Computed values

Within HSE06-D3(BJ)//r2SCAN+rVV10, the reaction O-SiH2(NHtBu)* + iPrOH → O-SiH2(OiPr)* + tBuNH2 (co-reactant's ligand exchange; following O-H* + SiH2(NHtBu)2 → O-SiH2(NHtBu)* + tBuNH2; the grafted Si is bonded to one O of the surface) on SiO2(101) (α-cristobalite, 4.9 single silanols/nm²) (1.63 nm² supercell) (remark: not checked against measurements; the by-product is still bonded) is found to have a reaction energy ΔEr before product desorption, referenced to the separated reactants of -0.26 eV and an energy required to desorb the gaseous product of 0.16 eV.

Within r2SCAN meta-GGA, an O atom (bonded to 2 In and 1 Ga; 3.59 Å from the defect) at an O vacancy (charge +2; the missing O was bonded to 2 In, 1 Ga and 1 Zn; nearest metals In at 1.9 Å, Ga at 2.0 Å, In at 2.6 Å, In at 2.9 Å and Zn at 3.2 Å) in amorphous In-Ga-Zn oxide (In:Ga:Zn = 3:1:2) (remark: not checked against measurements; a learned potential made the glass; includes a lasting rearrangement of the glass; without the cell's charged background, about 0.2 eV higher per unit of positive charge; with the core hole its sign may differ) is found to have an O 1s BE shift (initial state only) vs. mean O BE of the defect-free film of -0.25 eV and an O 1s binding energy shift in the initial-state approximation, relative to the same atom without the defect of 0.07 eV.

substitutional N on an O site near the amorphous HfO2/amorphous InGa3Zn2O8 interface (site with 2 Ga and 1 In neighbors in amorphous InGa3Zn2O8, 2.3 Å away from interface 1) was studied in HSE06 hybrid DFT (remark: one site in one model; this method missed its lab check), where its A_iso(14N) of the atom with the highest spin population, q = +2 equals 40.4 MHz.

Within rev-vdW-DF2, an ordered monolayer of the alcohol C10H5F17O (R-OH → RO* + ½ H2, R = 1H,1H,2H,2H-perfluorodecyl) on bare Ir(111) (2.24 molecules per nm², 1 per cell) (remark: this kind of calculation missed its lab check; such changes were mostly too negative) is found to have a coating-induced work function change of 0.09 eV.

Within RPBE//rev-vdW-DF2, CH4* → CH3* + H* on Rh(211) precovered with 7.5 × 10¹⁴ CH3 cm⁻² (surface cell area 1.07 nm²) is found to have an activation energy from the adsorbed reactant of 2.08 eV, an ETS − E(separately adsorbed products) of 0.31 eV, an apparent activation barrier, referenced to the gas-phase reactant of 2.13 eV and a ΔΔE_TS (covered − clean, each vs. gas phase) of 1.42 eV.

Within r2SCAN + transition-state theory, F_i in a-Ga-Zn-O (Ga:Zn = 2:1) (site-averaged) (remark: a learned potential made the glass; not checked against measurements; a lower hop is often missed; one hop doesn't show how mobile it is; leaves out hops that are too fast for the theory, which lowers the mean) is found to have a log10 of the F hopping rate in s⁻¹ over the lowest barrier, charge state -1, at 100 °C of 2.7, a log10 of the F hopping rate in s⁻¹ over the lowest barrier, charge state -1, at 250 °C of 5.5 and a log10 of the F hopping rate in s⁻¹ over the lowest barrier, charge state -1, at 400 °C of 7.1.

Within r2SCAN+rVV10//rev-vdW-DF2, solid Zn(C8H14NO)2 (C8H14NO has SMILES CCCN=C(C)C=C(C)[O-]) (molecular crystal, C2, Z = 2 (primitive cell)) (remark: the same calculation in rev-vdW-DF2 missed its lab check on differences between like compounds; melting and decomposition are ignored) is found to have a log10 VP (Pa, 25 °C) of -6.6, a log10 VP (Pa, 125 °C) of -0.3, a log10 VP (Pa, 175 °C) of 1.8, a log10 VP (Pa, 225 °C) of 3.5 and a sublimation temperature at 1 Torr vapor pressure of 456 K.

Within DFT (PBEsol), monoclinic (P21/c) Hf0.5Zr0.5O2 with Gd on 12.5% of the cation sites and F on 6.25% of the anion sites (stress-free, one quasi-random Hf14Zr14Gd4O60F4 cell) is found to have an average clamped static dielectric constant of 18.7, a smallest principal value of εr^S (static) of 15.8, an intermediate principal component of the static permittivity tensor (clamped) of 19.6 and a maximum principal value of the clamped static dielectric tensor (constant strain) of 20.7.